Simulation summary

## Mo2GeSe6 [C2/m, No. 12]
r²SCAN+rVV10 results
mean Ge-site bond distance (CN = 6): 2.524 Å

## GeWS2Se2 [C2/m, No. 12]
r²SCAN+rVV10 results
mean Ge-site bond distance (CN = 6): 2.547 Å

## Bi5GeS5 [C2/m]
DFT (r2SCAN) results
mean Ge-site bond distance (CN = 6): 2.883 Å